Calculated properties

When a free-standing (100) film of 4 cation layers cut from polar orthorhombic (Pca21) Hf0.5Zr0.5O2 (polar axis c, Hf and Zr in alternate planes, in-plane lattice relaxed, with areas as cut, bare, faces named by its polarization as cut) is calculated with r2SCAN+rVV10 (remark: not checked against measurements; the film left that phase as it relaxed, and what it became depends on the search), the algebraically larger principal in-plane strain from the bulk lattice, tensile positive is 8.76 %.